amorphous In-Zn oxide (In:Zn = 1:2), Zn atom (neighbours O at 1.90, 2.02 and 2.05 Å; H at 1.60 Å; nearest metal Zn at 2.92 Å; 1.6 Å from the defect) at interstitial H (charge -1; as H on metal; nearest metals Zn at 1.6 Å, In at 2.2 Å, Zn at 2.4 Å, In at 3.1 Å and Zn at 3.1 Å) by LAK ΔSCF on r²SCAN geometries (remark: not checked against measurements; a learned potential made the glass; usually not the lowest form at this charge; without the cell's charged background, about 0.2 eV higher per unit of positive charge) → Zn 2p chemical shift in binding energy, referenced to the average of all Zn sites in the defect-free film -0.13 eV